Calculated properties

Compound & Symmetry & Theory & Remark & Result \\
\hline
BeCd$_3$S$_3$Te & P3m1 & PBEsol & - & elastic stiffness coefficient c$_{44}$ 11.74 GPa; Poisson's ratio (Hill) 0.437 \\
C$_4$Hf$_3$Ta & I4/mmm & PET-OMat-S (machine-learned potential) & - & elastic stiffness coefficient c$_{44}$ 165.0 GPa; Poisson's ratio (Hill) 0.205; polycrystalline longitudinal sound velocity 6.178 km s⁻¹; transverse elastic wave velocity in the polycrystal 3.761 km s⁻¹; elastic Debye temperature θ$_D$ 538.1 K \\
PtS (platinum monosulfide) & P4$_2$/mmc & r²SCAN & - & elastic stiffness coefficient c$_{44}$ 29.09 GPa; Poisson's ratio (Hill) 0.387; polycrystalline longitudinal sound velocity 4.364 km s⁻¹; transverse elastic wave velocity in the polycrystal 1.877 km s⁻¹; elastic Debye temperature θ$_D$ 238.0 K \\
Mg3Ga & Pm-3m & PBEsol & - & elastic stiffness coefficient c$_{44}$ 26.88 GPa; Poisson's ratio (Hill) 0.273; polycrystalline longitudinal sound velocity 5.095 km s⁻¹; transverse elastic wave velocity in the polycrystal 2.846 km s⁻¹; elastic Debye temperature θ$_D$ 347.3 K \\
CdHg$_4$Se$_8$Zn$_3$ & R3m & PBEsol & - & elastic stiffness coefficient c$_{44}$ 15.84 GPa; Poisson's ratio (Hill) 0.355; polycrystalline longitudinal sound velocity 3.370 km s⁻¹; transverse elastic wave velocity in the polycrystal 1.598 km s⁻¹; elastic Debye temperature θ$_D$ 180.1 K \\
MgZrAuZn & F-43m & PBEsol & - & elastic stiffness coefficient c$_{44}$ 66.90 GPa; Poisson's ratio (Hill) 0.328; polycrystalline longitudinal sound velocity 4.390 km s⁻¹; transverse elastic wave velocity in the polycrystal 2.223 km s⁻¹; elastic Debye temperature θ$_D$ 284.4 K \\
MgTiZn & P4/nmm & MACE-MPA-0 (machine-learned potential) & doubtful: it relaxed to a cell whose proportions differ from the given one's by over 8% & elastic stiffness coefficient c$_{44}$ 53.22 GPa; Poisson's ratio (Hill) 0.362; polycrystalline longitudinal sound velocity 4.593 km s⁻¹; transverse elastic wave velocity in the polycrystal 2.136 km s⁻¹; elastic Debye temperature θ$_D$ 275.5 K \\
Pt$_6$VW & P$\bar{6}$m2 & PET-OMat-S (machine-learned potential) & - & elastic stiffness coefficient c$_{44}$ 76.74 GPa; Poisson's ratio (Hill) 0.338; polycrystalline longitudinal sound velocity 4.476 km s⁻¹; transverse elastic wave velocity in the polycrystal 2.213 km s⁻¹; elastic Debye temperature θ$_D$ 298.1 K \\
Ca$_2$F$_2$Fe$_2$OS$_2$ & I4/mmm & PET-OMat-S (machine-learned potential) & - & elastic stiffness coefficient c$_{44}$ 26.51 GPa; Poisson's ratio (Hill) 0.292; polycrystalline longitudinal sound velocity 5.713 km s⁻¹; transverse elastic wave velocity in the polycrystal 3.097 km s⁻¹; elastic Debye temperature θ$_D$ 410.9 K \\
Cd$_3$MgSTe$_3$ & P3m1 & PET-MAD-S 1.6+D3(BJ) (machine-learned potential) & - & elastic stiffness coefficient c$_{44}$ 7.64 GPa; Poisson's ratio (Hill) 0.385; polycrystalline longitudinal sound velocity 3.335 km s⁻¹; transverse elastic wave velocity in the polycrystal 1.443 km s⁻¹; elastic Debye temperature θ$_D$ 153.6 K \\
As$_5$In$_8$PSb$_2$ & R3m & PET-OMAD-S+D3(BJ) (machine-learned potential) & - & elastic stiffness coefficient c$_{44}$ 19.96 GPa; Poisson's ratio (Hill) 0.319; H$_V$ (empirical estimate) 3.472 GPa; polycrystalline longitudinal sound velocity 3.888 km s⁻¹; transverse elastic wave velocity in the polycrystal 2.005 km s⁻¹; elastic Debye temperature θ$_D$ 218.9 K \\
HfFe4Au & F-43m & PBEsol & - & elastic stiffness coefficient c$_{44}$ 118.9 GPa; maximum spin magnetic moment on a single atom 1.960 μB; Poisson's ratio (Hill) 0.278; polycrystalline longitudinal sound velocity 5.079 km s⁻¹; transverse elastic wave velocity in the polycrystal 2.818 km s⁻¹; elastic Debye temperature θ$_D$ 396.3 K \\